Q: What does DFT (r2SCAN) give for Sc2C (space group P63/mmc) (remark: elastically unstable)?
A: The elastic constant (C11) is 210 GPa, the elastic constant (C12) is 54.3 GPa, the elastic constant (C13) is -0.6 GPa, the elastic constant (C33) is 156 GPa and the elastic constant (C44) is -8.3 GPa.

Task: estimate the DFT (r2SCAN) result for Cu2AgTeS (space group No. 11).
Answer: elastic constant (C11) 69.6 GPa, elastic constant (C12) 40.9 GPa, elastic constant (C13) 38.8 GPa, elastic constant (C22) 74.8 GPa, elastic constant (C23) 29.9 GPa and elastic constant (C33) 73.2 GPa

Task: estimate the r2SCAN+rVV10 result for C15H12N2O3 (space group P21).
Answer: elastic constant (C46) 0.0 GPa

Q: What does DFT (r2SCAN) give for Al2InZnY4 (space group No. 166)?
A: The elastic constant (C11) is 134 GPa, the elastic constant (C12) is 40.0 GPa, the elastic constant (C13) is 21.1 GPa, the elastic constant (C33) is 151 GPa, the elastic constant (C44) is 33.7 GPa and the elastic constant (C14) is -22.6 GPa.

Q: What does DFT (r2SCAN) give for Sn3ZnLa4 (space group No. 25)?
A: The elastic constant (C44) is 26.2 GPa, the elastic constant (C55) is 20.7 GPa and the elastic constant (C66) is 57.1 GPa.

Task: estimate the DFT (r2SCAN) result for Sr6ScAlB6O18 (space group No. 148).
Answer: elastic constant (C15) 10.7 GPa

Task: estimate the DFT (r2SCAN) result for NiCuSr2N2 (space group No. 47).
Answer: elastic constant (C44) 41.9 GPa, elastic constant (C55) 34.7 GPa and elastic constant (C66) 27.1 GPa

Q: What does r2SCAN+rVV10 give for Sn2KSe4 (space group No. 8)?
A: The elastic constant (C11) is 35.6 GPa, the elastic constant (C12) is 13.8 GPa, the elastic constant (C13) is 7.8 GPa, the elastic constant (C22) is 44.6 GPa, the elastic constant (C23) is 6.8 GPa and the elastic constant (C33) is 40.4 GPa.